{"compound": "one Bi adatom at the triangular-microfaceted B step of the Ag(111) surface", "method": "GGA-PBEsol", "remark": "the same calculation in r2SCAN+rVV10 missed its lab check on barriers", "hopping activation energy on the upper side of the step, on the terrace [eV]": 0.041, "activation energy for adatom hopping along the foot of the step [eV]": 0.395, "step-edge crossing barrier for a downward hop, referenced to the adatom at the upper edge [eV]": 0.684, "excess energy of the hop-down transition state over the terrace-hop transition state [eV]": 0.625, "activation energy for step descent via the exchange mechanism, starting at the upper edge [eV]": 0.021, "step-edge (Ehrlich–Schwoebel) barrier for interlayer exchange, descent saddle minus terrace saddle [eV]": -0.038}
{"compound": "Rh interstitial in a-GeSe", "system": "net charge 0, mean of per-cell minimum-energy sites", "method": "r²SCAN", "remark": "not checked against measurements; a learned potential made the glass", "solution energy referenced to bulk Rh [eV]": -0.88, "formation energy with μ_Rh set to the energy of an isolated Rh atom [eV]": -6.29}
{"compound": "bare Rh(111)", "system": "Cl atom (bonded to Mo, and to Rh of the surface; one of 2 alike) of intact adsorbed MoOCl4, coverage 1.01 per nm²", "method": "r²SCAN ΔSCF on r²SCAN+rVV10 geometries", "remark": "its lab check passed, but had no case like this; at best metastable, as a reacted form is lower", "Cl 2p3/2 BE (vs. E_F, one-point calibration to experiment) [eV]": 198.23}
{"compound": "InAs (F-43m) with a substitutional nitrogen concentration of 1.1×10²¹ cm⁻³ (6.25% of the arsenic sublattice)", "system": "ordered neutral dopants, r2SCAN+rVV10 lattice parameters of the pristine host, spin-orbit coupling neglected", "method": "LAK on r²SCAN geometries", "remark": "not checked against measurements", "number of free carriers per dopant atom in the host bands": 0.00}
{"compound": "gaseous CoS", "system": "name: cobalt monosulfide", "method": "binary-encounter-Bethe (BEB) theory on Hartree-Fock orbitals with an ωB97M-V threshold", "remark": "not checked against measurements", "σ_ion (total, electron impact, 10 eV) [Å²]": 0.433, "σ_ion (total, electron impact, 12 eV) [Å²]": 1.35, "σ_ion (total, electron impact, 15 eV) [Å²]": 2.60, "σ_ion (total, electron impact, 20 eV) [Å²]": 4.22, "σ_ion (total, electron impact, 30 eV) [Å²]": 6.17, "σ_ion (total, electron impact, 50 eV) [Å²]": 7.54}
{"compound": "bare Cu(110) substrate", "system": "ordered monolayer of the phosphonic acid C8H19O3P (R-PO(OH)2 → RPO3H* + ½ H2, R = octyl), molecules packed at 3.72 per nm², 1 to a cell", "method": "r²SCAN+rVV10 on rev-vdW-DF2 geometries", "remark": "this kind of calculation missed its lab check; such changes were mostly too negative; a thicker slab binds a little more weakly", "work function shift relative to the uncoated surface [eV]": -0.64}
{"compound": "N on Si's site near the interface of SiO2 on Si(001)", "system": "1.4 Å into the Si from interface 2, at a site bonded to 4 Si", "method": "HSE", "remark": "one site in one model; this method missed its lab check", "ε_vert(0→-1) − E_V(Si) [eV]": 1.21, "reorganization energy in the final charge state, q = 0 → -1 [eV]": 0.28, "ε_vert(-1→0) − E_V(Si) [eV]": 0.56, "reorganization energy in the final charge state, q = -1 → 0 [eV]": 0.37, "configuration coordinate displacement ΔQ for the 0/-1 transition [amu^½ Å]": 2.8}
{"compound": "short-circuited Ru(0001)/Pca2_1-HfO₂(111)/Ru(0001) heterostructure", "system": "6 cation planes thick, hcp Ru strained to fit the film, abrupt single-domain model, polarization counted from cubic fluorite, with 1/2 N added for each outermost cation at its top interface, polarized toward the top interface", "method": "TASK on r²SCAN+rVV10 geometries", "remark": "the same calculation in HSE06 missed its lab check", "electron Schottky barrier height with polarization pointing away from the interface [eV]": 2.67, "electron Schottky barrier height with polarization pointing toward the interface [eV]": 3.04, "hole SBH at the interface on the tail side of the polarization vector [eV]": 3.19, "hole injection barrier at the electrode to which the polarization points [eV]": 2.81}
{"compound": "amorphous SiO_x (x = 1.5) in a supercell of composition Si₄₄O₆₆", "system": "one triplet O2 molecule, at the minimum-energy site of one simulation cell, centre 2.99 Å from the closest atom of the guest-free glass, closest contact O···O = 2.93 Å", "method": "r²SCAN+rVV10", "remark": "not checked against measurements; the glass is a bond-switching model; the search can miss sites where the gas takes an electron or reacts", "solution energy E_sol (gas-phase reference, negative = bound) [eV]": -0.32, "E_sol(with ZPE) − E_sol(without ZPE) [eV]": 0.02}
{"compound": "reaction Ni(EtCp)* → Ni(cyclo[C(CHCH3)CHCHCHCH])* + H* on Al-terminated Ni2Al3(10-11)", "method": "rev-vdW-DF2", "remark": "this method missed its lab check", "E_TS − E_IS, with the adsorbed reactant as initial state [eV]": 1.09}
{"compound": "a-InGaO (In:Ga = 3:1)", "system": "Ga atom (bonded to 4 O; 3.68 Å from the defect) at an O vacancy holding two H (charge 0; as two H on metals; the missing O was bonded to 3 In and 1 Ga; nearest metals In at 2.1 Å, Ga at 2.2 Å, In at 2.3 Å, In at 2.4 Å and In at 3.3 Å)", "method": "LAK on r²SCAN geometries", "remark": "such values missed their lab check; a learned potential made the glass", "⁷¹Ga C_Q [MHz]": -15.3}
{"compound": "a single Re adatom on Mo(110)", "method": "GGA-PBEsol", "remark": "the same calculation in r2SCAN+rVV10 missed its lab check on metal adatoms", "atomic adsorption energy with respect to the isolated atom (negative means binding) [eV]": -7.275}